Simulation summary

formula; symmetry; system; method; average DOS within approximately ±0.4 eV of the Fermi level [states/eV per atom]
monoclinic Ga5InMg6; C2/m, monoclinic; neutral native Ga interstitial (Ga_i), 24 atoms per supercell; optB86b-vdW; 0.358
Sc2MoGa5; I4mm; Mg substituting for Sc, 1 in 8; GGA-PBEsol; 0.410
tetragonal NbRh; P4/mmm, tetragonal; Sc atom occupying a Nb lattice site (Sc_Nb), on 1 of 16 sublattice sites; GGA-PBEsol; 0.851
ScPt2Zn2Ga2; R-3m; neutral Sc-on-Ga antisite, 28-atom cell; r2SCAN+D3(BJ)-ATM+SOC; 0.409